Rb4RuO4 (space group C2/m, monoclinic) by DFT-LDA -> net magnetic moment μ 0.22 μB/atom
K2TaRuO6 (space group Fm-3m) by DFT (PBEsol) -> net magnetic moment μ 0.14 μB/atom
Ni5Al (space group Cmmm, orthorhombic), ε = -4.5% along [001], all other strain components zero by DFT-LDA -> net magnetic moment μ 0.17 μB/atom
CaFeOS (space group P2_1, monoclinic), +2.4% biaxial strain parallel to (100) by HISS -> net magnetic moment μ 0.00 μB/atom
Sr2MnHgO2Se2 (space group Cm, monoclinic) by r2SCAN+rVV10 -> net magnetic moment μ 0.00 μB/atom
Cu2CrScO4 (space group P2/m, monoclinic), lattice fixed to that of Cu2CrGaO4 by DFT (PBEsol) -> net magnetic moment μ 0.00 μB/atom
Hf2TiMnAl3 (space group P6mm), +2% uniaxial strain along [11-20] by r2SCAN meta-GGA (remark: doubtful) -> net magnetic moment μ 0.31 μB/atom
Fe5SiAs (space group P4/mmm, tetragonal), -2% biaxial strain parallel to (001) by PBEsol+SOC -> net magnetic moment μ 1.28 μB/atom
ErNbAl4 (space group F-43m) by B3PW91 -> net magnetic moment μ 0.50 μB/atom
HfTiMoCo (space group P4mm, tetragonal), lattice fixed to that of HfTiMoPt by WC -> net magnetic moment μ 0.10 μB/atom
YMnFeGe2 (space group I-4m2) by DFT (PBEsol) -> net magnetic moment μ 0.59 μB/atom
FePd2Cu (space group P4/mmm, tetragonal), +1.5% strain applied along the [001] axis by HISS (remark: doubtful: it relaxed to a cell whose proportions differ from the given one's by over 8%) -> net magnetic moment μ 0.95 μB/atom
alpha-molybdenum(III) chloride by LC-ωPBE -> net magnetic moment μ 0.00 μB/atom
MnFe2Co3 (space group P4/mmm), +1.2% biaxial strain in the (110) plane by DFT (PBEsol) -> net magnetic moment μ 2.27 μB/atom
TiAs (titanium monoarsenide) (space group P-6m2, hexagonal), -1% biaxial strain parallel to (0001) by DFT-LDA -> net magnetic moment μ 0.30 μB/atom
tetragonal manganese mononitride, -3% strain applied along the [110] axis by EV93 -> net magnetic moment μ 0.00 μB/atom